- SnInAg2Sb2 (#160), -2.25% uniaxial strain along [0001], other dimensions held: PET-OMat-S (machine-learned potential) frequency of the lowest Γ-point optical mode (negative values denote imaginary frequencies) 27.25 cm^-1
- AgYTe2 (#19): HSE06 frequency of the lowest Γ-point optical mode (negative values denote imaginary frequencies) 29.72 cm^-1
- TiO2-II (#60), +2.4% uniaxial strain along [010]: PBEsol frequency of the lowest Γ-point optical mode (negative values denote imaginary frequencies) 143.6 cm^-1, mean electronic dielectric constant ε∞ 7.357, zero-frequency electronic refractive index (directional average) 2.712; vs experimental value: unstrained TiO2 (phase not stated): refractive index = 2.7 (at 632 nm, 298 K); unstrained TiO2 (rutile, P42/mnm): electronic permittivity = 7.33 (low temperature)
- Mg2ZnI6 (C2/m): HSE06+D3 frequency of the lowest Γ-point optical mode (negative values denote imaginary frequencies) 38.36 cm^-1
- HgNa2O2 (#139), -0.5% uniaxial strain along [100]: PBEsol frequency of the lowest Γ-point optical mode (negative values denote imaginary frequencies) 102.3 cm^-1, lattice thermal conductivity at 300 K, averaged over x, y and z 5.258 W/(m K), basal-plane (⊥ c) lattice thermal conductivity at T = 300 K 4.554 W/(m K), κL,c(300 K) 6.667 W/(m K), orientation-averaged phonon thermal conductivity at 300 K for isotopically pure material 5.291 W/(m K)
- Al3Ag2La (#191): MACE-MPA-0 (machine-learned potential) frequency of the lowest Γ-point optical mode (negative values denote imaginary frequencies) 79.44 cm^-1
- Cu2ScLuO2Te2 (#99), on the lattice of LuScCu2O2Se2: HSE06 frequency of the lowest Γ-point optical mode (negative values denote imaginary frequencies) 75.44 cm^-1
- Ag5Hf (#123), +2% biaxial strain in the (001) plane: HSE06 frequency of the lowest Γ-point optical mode (negative values denote imaginary frequencies) 53.24 cm^-1
- Bi2SrBaS5 (#8), +2.4% shear strain between [100] and [010]: PBEsol frequency of the lowest Γ-point optical mode (negative values denote imaginary frequencies) 58.50 cm^-1, mean electronic dielectric constant ε∞ 9.735, zero-frequency electronic refractive index (directional average) 3.120
- TiWTaC3 (Imm2): SevenNet-l3i5 (machine-learned potential) frequency of the lowest Γ-point optical mode (negative values denote imaginary frequencies) 68.69 cm^-1
- PbCs2H4 (#139): PBEsol frequency of the lowest Γ-point optical mode (negative values denote imaginary frequencies) -1091 cm^-1
- Hf4PdZn (Cmmm): PBEsol frequency of the lowest Γ-point optical mode (negative values denote imaginary frequencies) 71.33 cm^-1
- PbSnBa2O6 (#12), -1% uniaxial strain along [100]: HSE06 frequency of the lowest Γ-point optical mode (negative values denote imaginary frequencies) 41.34 cm^-1
- Ga5FeHf (#123), -2.4% uniaxial strain along [100]: PET-OMAD-S (machine-learned potential) frequency of the lowest Γ-point optical mode (negative values denote imaginary frequencies) 87.10 cm^-1
- NbTa5 (#65): HSE06 frequency of the lowest Γ-point optical mode (negative values denote imaginary frequencies) 73.59 cm^-1
- SnFeMnV (#216), on the lattice of TaMnFeSn: optPBE-vdW (remark: doubtful: the cells may be in different spin or electronic states, so their differences needn't come from the stated change) frequency of the lowest Γ-point optical mode (negative values denote imaginary frequencies) 120.8 cm^-1
- Ni3IrLu2 (#166), on the lattice of Sc2IrNi3: HSE06 frequency of the lowest Γ-point optical mode (negative values denote imaginary frequencies) 95.14 cm^-1
- Cd3SnTe4 (#121): PET-OMAD-S (machine-learned potential) frequency of the lowest Γ-point optical mode (negative values denote imaginary frequencies) 11.10 cm^-1
- Lu2H2ClI3 (P3m1): rVV10 frequency of the lowest Γ-point optical mode (negative values denote imaginary frequencies) 15.57 cm^-1
- BaGeF (#166): SevenNet-0 (machine-learned potential) frequency of the lowest Γ-point optical mode (negative values denote imaginary frequencies) 53.10 cm^-1
- fluorite-type SrCl2 (Fm-3m): r2SCAN frequency of the lowest Γ-point optical mode (negative values denote imaginary frequencies) 140.8 cm^-1, lattice thermal conductivity at 300 K, averaged over x, y and z 2.901 W/(m K), orientation-averaged phonon thermal conductivity at 300 K for isotopically pure material 2.924 W/(m K); vs experimental value: thermal conductivity = 2.2074 W/(m K) (ceramic, 299.01 K, 99% dense, hot pressed with 3 vol% TiO2, corrected for radiation and TiO2, radial heat flow)
- Ga2CdBa2O6 (#12): MACE-MPA-0 (machine-learned potential) frequency of the lowest Γ-point optical mode (negative values denote imaginary frequencies) -49.95 cm^-1
- Ga3La (#59): PBEsol frequency of the lowest Γ-point optical mode (negative values denote imaginary frequencies) 76.06 cm^-1, electron-phonon coupling constant λ 0.316, electron mean free path (EMFP) at 300 K 10.37 nm
- CuLaOS (#129): PBEsol frequency of the lowest Γ-point optical mode (negative values denote imaginary frequencies) 68.47 cm^-1
- AlB2-type ScB2 (P6/mmm), +1.6% biaxial strain in the (0001) plane: HSE06 frequency of the lowest Γ-point optical mode (negative values denote imaginary frequencies) 408.7 cm^-1
- TiSi (P4/mmm), on the lattice of TiAl: HSE06 frequency of the lowest Γ-point optical mode (negative values denote imaginary frequencies) 145.7 cm^-1
- zinc-blende HgSe (#216), -1.5% uniaxial strain along [111]: N12 frequency of the lowest Γ-point optical mode (negative values denote imaginary frequencies) 117.9 cm^-1
- Ca3Ta2O8 (R-3m): r2SCAN frequency of the lowest Γ-point optical mode (negative values denote imaginary frequencies) -85.55 cm^-1, mean electronic dielectric constant ε∞ 3.405, zero-frequency electronic refractive index (directional average) 1.845, birefringence (ne − no) 0.039
- Y2ZnGeO6 (R3): PBEsol frequency of the lowest Γ-point optical mode (negative values denote imaginary frequencies) 147.6 cm^-1, mean electronic dielectric constant ε∞ 4.580, zero-frequency electronic refractive index (directional average) 2.140, birefringence (ne − no) -0.061
- GeC (#160): PBEsol frequency of the lowest Γ-point optical mode (negative values denote imaginary frequencies) 77.66 cm^-1, mean electronic dielectric constant ε∞ 8.070, zero-frequency electronic refractive index (directional average) 2.841, birefringence (ne − no) 0.029
- CaLi2Na2P2 (#166): r2SCAN+D3(BJ)-ATM frequency of the lowest Γ-point optical mode (negative values denote imaginary frequencies) 137.2 cm^-1, mean electronic dielectric constant ε∞ 6.492, zero-frequency electronic refractive index (directional average) 2.548
- Ti2PtAu (P4/mmm): PBEsol frequency of the lowest Γ-point optical mode (negative values denote imaginary frequencies) -33.60 cm^-1